DFT results

Formula	Space group	System	Method	Result
gas-phase reaction ZnEtCl → ZnHCl + C2H4	-	-	PBE0-D3(BJ)	absolute wavenumber of the transition state's imaginary normal mode 837 cm^-1; r‡(C···H), breaking 1.678 Å; r‡(Zn···C), breaking 2.064 Å; Zn-H distance of the forming bond at the TS 1.663 Å
ordered In0.125Al0.875N	Cm	As atom occupying an Al lattice site, an ordered alloy, on the 2a site with 4 N neighbours at a mean 1.91 Å	DD-RSH-CAM	d_NN(As–N) at q = +2 1.80 Å; As displacement from the ideal lattice site, charge state +2 0.00 Å; d_NN(As–N) at q = 0 1.92 Å; As displacement from the ideal lattice site, charge state 0 0.11 Å; d_NN(As–N) at q = -1 1.94 Å; As displacement from the ideal lattice site, charge state -1 0.42 Å